According to r²SCAN+rVV10, a C atom (in C3H9Si; bonded to 3 H and Si; one of 3 alike) of reacted SiMe3(OMe) (split into C3H9Si (on O) and CH3O (on Hf)) on hydroxyl-covered monoclinic HfO2(-111) with OH densities of 2.3 nm⁻² (terminal) and 2.3 nm⁻² (bridging) (at a coverage of 0.76/nm²) (remark: other products may be lower) has a bond distance R(C–H) of 1.09 angstrom, a bond distance R(C–Si) of 1.86 angstrom and a height above the topmost non-hydrogen atom of the adsorbate-free surface of 1.8 angstrom.